DFT results

B$_4$MoY [Pbam] (temperature: 300) was studied in Boltzmann equation in r2SCAN, where its mean lattice thermal conductivity in r2SCAN at 300 K equals 43.48 W/(m K), its lattice thermal conductivity in its worst direction at 300 K by the Boltzmann equation in r2SCAN equals 39.13 W/(m K), its ratio of the best direction's lattice thermal conductivity to the worst's at 300 K by the Boltzmann equation in r2SCAN equals 1.24, its mean width of the phonons, as a share of their frequency, in r2SCAN at 300 K equals 0.4 % and its share of the lattice thermal conductivity that is tunnelling between modes at 300 K by the Boltzmann equation in r2SCAN equals 0.67 %. wurtzite AlN [P63mc] was studied in full matrix elements in PBEsol, on HSE06's bands, where its hole mobility from full matrix elements equals 58 cm²/(V s).